Calculated properties

Calculations on Cs2CdClI3 [Immm] with HSE06 yield a formation energy of -1.44 eV per atom.
With AM05, we obtain for LiGaS2 [Amm2] (remark: doubtful: the gap is so narrow that the bands may be inverted) a hole mass (harmonic mean over directions) of 1.529 m_e.
With PBEsol, we obtain for UGeSe [I4/mmm] (+0.5% uniaxial deformation along [001]) a density of states within about 0.2 eV of the Fermi level of 1.743 states/eV per atom, a spin polarisation near the Fermi level of 72.79 %, a largest spin moment on one atom of 1.647 μB, an energy relative to the unstrained cell of 0.150 meV/atom and a uniaxial stress, positive in tension of 0.527 GPa. In experiments on unstrained UGeSe (UGeTe type, I4/mmm), the ordered moment is 0.3 μB (for U).
Calculations on Ir2RhCu21 [P2/m] with HSE06 yield a computed band gap of 0.00 eV.
Calculations on C10H10O4Te2 [P-1] (at 1 GPa) with HSE06+D3 yield a volume of 10.8 Å³ per atom.
With PBEsol, we obtain for LiLaS2 [R-3m] a volume of 22.2 Å³ per atom.
With r²SCAN, we obtain for Hf7Mo [P4/mmm] a volume of 21.0 Å³ per atom.
Calculations on Sc2CI2 [P-3m1] ((0001) plane strained biaxially by -1.5%, remaining dimensions unchanged) with PET-OMat-S+D3(BJ) (machine-learned potential) yield an energy relative to the unstrained cell of 5.976 meV/atom and a mean in-plane stress, positive in tension of -2.924 GPa.
Calculations on Bi2Ge2Se7 [C2/m] with PBEsol yield a density of states within about 0.4 eV of the Fermi level of 0.351 states/eV per atom.
With MACE-MPA-0 (machine-learned potential), we obtain for InBiS2 [C2/c] a volume of 26.0 Å³ per atom.
Calculations on CuIn2Bi [R3m] ((0001)-plane biaxial strain: -1.2%) with r²SCAN yield a strain normal to the (0001) plane of 1.556 %.
With r²SCAN, we obtain for W2AlC [P63/mmc] (strained +2.25% in shear between [11-20] and [0001]) a density of states within about 0.2 eV of the Fermi level of 0.608 states/eV per atom, an energy relative to the unstrained cell of 2.970 meV/atom and a shear stress of 3.153 GPa.
With MACE-MPA-0 (machine-learned potential), we obtain for Pb2ZnS3 [I4/mmm] a lowest optical phonon at the zone centre (negative if imaginary) of -135.8 cm⁻¹.
With PBEsol, we obtain for BaYCu2Sn2 [P-3m1] a computed band gap of 0.00 eV.
Calculations on a sheet of Mo4Se3Te5 with r²SCAN yield a computed band gap of 0.00 eV.
With PBEsol, we obtain for SrB2PtO6 [R-3] (-3.6% biaxial strain in the (0001) plane) (remark: doubtful: two programs disagree under PBEsol) an energy relative to the unstrained cell of 21.09 meV/atom.
Calculations on In3GaP2As2 [Amm2] with HSE06 yield a computed smallest direct gap of 0.803 eV.
Calculations on NaK3ZrSe2S2 [Cmm2] with PBEsol yield a bulk modulus of 8 GPa.
Calculations on PbWS2Se2 [P-3m1] with LDA (VWN) yield a density of states within about 0.2 eV of the Fermi level of 0.378 states/eV per atom.
Calculations on ZrAl3-type Pd3In [I4/mmm] ((001) plane strained biaxially by +1%, remaining dimensions unchanged) with PET-OMat-S (machine-learned potential) yield an energy relative to the unstrained cell of 2.926 meV/atom and a mean in-plane stress, positive in tension of 2.773 GPa.
Calculations on SrPbO2 [P-3m1] with PBEsol yield an electron effective mass of 0.50 electron masses.
With N12, we obtain for PdNb2S6 [C2/m] (under 2 GPa) a density of states within about 0.2 eV of the Fermi level of 0.164 states/eV per atom.
Calculations on ScRuZn5 [P4/mmm] ((001)-plane biaxial strain: -2.4%) with r²SCAN yield a strain normal to the (001) plane of 3.458 %.
With PBEsol, we obtain for Cd6LaSc [P4/mmm] ((001)-plane biaxial strain: -0.8%) a density of states within about 0.2 eV of the Fermi level of 0.375 states/eV per atom, an energy relative to the unstrained cell of 0.380 meV/atom and a mean in-plane stress, positive in tension of -0.490 GPa.